DFT results

According to rev-vdW-DF2//r²SCAN+rVV10, the reaction Al* + 3 F* + HI(g) → Al vacancy + AlF2I(g) + HF(g) at a top Al atom (originally bonded to 5 F) on α-AlF₃(01-12) at its fivefold-coordinated site (1.92 nm² cell) (remark: r2SCAN+rVV10 missed its lab check on which materials etch) has an energy of the overall reaction per atom removed of 5.10 eV. According to HSE06-D3(BJ)//r²SCAN+rVV10, the reaction Al* + 3 F* + Si(CH3)3(OCH3)(g) → Al vacancy + AlF2(OCH3)(g) + SiF(CH3)3(g) at a top Al atom (originally bonded to 3 O and 3 F) on fluorinated α-Al₂O₃(0001) with 15.3 F/nm² (1.37 nm² cell) (remark: r2SCAN+rVV10 missed its lab check on which materials etch) has an energy of the overall reaction per atom removed of 4.55 eV.